Calculated properties

compound, symmetry, system, functional, filled surface states above valence top [eV], tensile surface stress averaged over directions [N/m]
Al2S3, I41/amd, "(001) surface, ending in 2 S over 2 Al", DFT-r2SCAN, 0.17, 1.3